## Mn24Co5 [P1]
r2SCAN meta-GGA results
d ln μ/d ln V of the magnetic moment μ: 0.89
bulk modulus −V(∂P/∂V): 83.1 GPa